Simulation summary

| Compound | Symmetry | System | Method | Remark | Result |
|---|---|---|---|---|---|
| wurtzite AlN | P63mc | Sr on Al's site, charge +1, spin 1, about Cs symmetry, nucleus: N with 4 Al at 1.85 to 1.90 Å, 2.78 Å from the atom with the most spin, mean of 2 alike | DD-PBE0 on HSE06 geometries | the sign means little, as η is near 1 | quadrupole coupling eQVzz/h of ¹⁴N 0.11 MHz |
| wurtzite GaN | P63mc | Li on Ga's site next to interstitial Li, charge 0, spin 1/2, about Cs symmetry, nucleus: N with 3 Ga at 1.94 to 1.97 Å and 1 Li at 1.96 Å, with the most spin | r2SCAN on HSE06 geometries | - | quadrupole coupling eQVzz/h of ¹⁴N 3.02 MHz; net spin on the atom (in its Voronoi cell) 0.623 electrons |